Compound & Symmetry & Case & Theory & Remark & Result & observed \\
\hline
Fe$_2$CoO$_4$ & #227 & (001)-plane biaxial strain: -1% & DFT-PBEsol & - & net magnetic moment 0.71 μB/atom & unstrained Fe2CoO4 (inverse spinel, Fd-3m): saturation moment per atom = 0.529 μB (extrapolated to 0 K) \\
Mo$_2$Ti & #139 & - & PET-OMat-S (machine-learned potential) & - & shear modulus (Hill average) 59.71 GPa; Young's modulus (Hill average) 162.1 GPa; elastic constant C11 311.5 GPa; elastic constant C12 132.7 GPa; elastic constant C13 135.7 GPa; elastic constant C33 274.4 GPa & - \\
CrMoC$_2$ & #194 & - & PET-OMat-S (machine-learned potential) & without LO-TO splitting & highest zone-center phonon frequency 747 cm-1 & - \\
Pb$_5$Si$_6$ & #15 & P = 6 GPa & TPSS & - & density of states within about 0.4 eV of the Fermi level 0.436 states/eV per atom & - \\
Pt$_3$TiSe$_4$Te$_4$ & #156 & - & DFT (LDA) & - & density of states within about 0.4 eV of the Fermi level 0.359 states/eV per atom & - \\
InTlZn$_4$Sr$_2$ & #166 & - & PET-OMAD-S (machine-learned potential) & - & elastic constant C44 15.18 GPa; Poisson's ratio (Hill average) 0.328; longitudinal speed of sound in a polycrystal 2.957 km/s; transverse speed of sound in a polycrystal 1.496 km/s; elastic Debye temperature 177.9 K & - \\
BeAl & P-6m2 & at 4 GPa & DFT (LDA) & - & volume 11.8 Å³/atom & - \\
L12 FePd3 & Pm-3m & - & DFT-r2SCAN & - & volume 14.4 Å³/atom & - \\
Sn$_2$W$_2$S$_3$Se$_5$ & #156 & P = 4 GPa & DFT (LDA) & - & density of states within about 0.4 eV of the Fermi level 0.295 states/eV per atom & - \\
Co$_{12}$Mn$_2$Ta$_3$Er$_2$ & #166 & - & DFT-PBE & - & formation energy -0.04 eV/atom & - \\
CaMg2Bi2 & P-3m1 & -1% uniaxial strain along [1-100] & DFT-PBEsol & - & lowest optical phonon at the zone centre (negative if imaginary) 55.98 cm⁻¹ & - \\
Cr3Os & Pm-3n & - & DFT (LDA) & - & density of states within about 0.2 eV of the Fermi level 1.394 states/eV per atom & - \\
YLa & #166 & P = 4 GPa & RPBE & doubtful: it includes the strain energy of another functional's geometry & enthalpy relative to the P-6m2 structure -44.98 meV/atom & - \\
GeIn$_2$S$_2$Te$_2$ & #44 & - & DFT-r2SCAN & - & volume 26.2 Å³/atom & - \\
clinopyroxene MgGeO3 & C2/c & - & rev-vdW-DF2 & - & mean electron effective mass 0.35 m_e & - \\
Mo$_2$WTa & #35 & - & DFT-PBEsol & - & density 14.50 g/cm³; mean distance to the nearest neighbour 2.708 Å; lattice constant a 3.167 Å; lattice constant b 4.507 Å; lattice constant c 8.933 Å; mean distance from the W site to its 14 nearest neighbours 2.932 Å & - \\